First-principles data

r²SCAN run on ScSbO4 (No. 65), (010)-plane biaxial strain: -3%, cell clamped out of plane finished: E_strain = 46.38 meV/atom, direction-averaged in-plane stress σip (positive for tension) = -21.89 GPa
r²SCAN run on Sc2InAlN4 (No. 6), (010)-plane biaxial strain: +1.5%, cell clamped out of plane finished: E_strain = 5.835 meV/atom, direction-averaged in-plane stress σip (positive for tension) = 4.798 GPa
r²SCAN run on Hg2Zn4S3Se3 (No. 156), under uniaxial strain of +2% in the [0001] direction, other dimensions fixed finished: E_strain = 3.420 meV/atom, tension-positive uniaxial stress = 2.333 GPa
Tersoff (force field) run on wurtzite ZnO, +0.8% biaxial strain parallel to (10-10) finished: E_strain = 1.017 meV/atom, direction-averaged in-plane stress σip (positive for tension) = 1.763 GPa
GGA-PBEsol run on CrSi2 (No. 70), +1% biaxial strain parallel to (001) finished: E_strain = 2.370 meV/atom, direction-averaged in-plane stress σip (positive for tension) = 3.212 GPa
PET-MAD-S 1.6 (machine-learned potential) run on diamond cubic Sn, +2% biaxial strain parallel to (111) finished: E_strain = 7.216 meV/atom, direction-averaged in-plane stress σip (positive for tension) = 1.572 GPa
r²SCAN run on Al3GaSb2Bi2 (Fmm2), -3% uniaxial strain along [010] finished: E_strain = 7.078 meV/atom, tension-positive uniaxial stress = -2.501 GPa
LDA run on In2AlGaAs2Sb2 (No. 6), -1.5% biaxial strain parallel to (001) finished: E_strain = 4.090 meV/atom, direction-averaged in-plane stress σip (positive for tension) = -1.578 GPa
r2SCAN+SOC run on KZrF5 (Immm), -1% biaxial strain in the (001) plane finished: E_strain = 1.459 meV/atom, direction-averaged in-plane stress σip (positive for tension) = -1.193 GPa
r²SCAN run on Sr3CaSe8 (No. 3), +2.4% [001] uniaxial strain finished: E_strain = 1.463 meV/atom, tension-positive uniaxial stress = 0.678 GPa
PET-OMAD-S (machine-learned potential) run on Ge2SiN4 (No. 74), -1.5% biaxial strain parallel to (001) finished: E_strain = 6.290 meV/atom, direction-averaged in-plane stress σip (positive for tension) = -7.252 GPa
r2SCAN+rVV10 run on Sn2Pb2S2TeSe (No. 6), under uniaxial strain of +2.4% in the [100] direction, other dimensions fixed finished: E_strain = 2.020 meV/atom, tension-positive uniaxial stress = 0.914 GPa
LDA run on Sr2IrH5 (No. 107), +3.6% [001] uniaxial strain finished: E_strain = 4.645 meV/atom, tension-positive uniaxial stress = 3.187 GPa
HSE12s run on FeCd2Ag (P4/mmm), +3% biaxial strain in the (001) plane (remark: doubtful) finished: E_strain = 8.294 meV/atom, direction-averaged in-plane stress σip (positive for tension) = 2.077 GPa
EAM (force field) run on Ti4TaCo3 (No. 123), under uniaxial strain of +1.6% in the [110] direction, other dimensions fixed finished: E_strain = 2.412 meV/atom, tension-positive uniaxial stress = 3.142 GPa
SevenNet-0+D3(BJ) (machine-learned potential) run on ZnSiSb2 (I-42d), +1% biaxial strain in the (100) plane finished: E_strain = 0.438 meV/atom, direction-averaged in-plane stress σip (positive for tension) = 0.267 GPa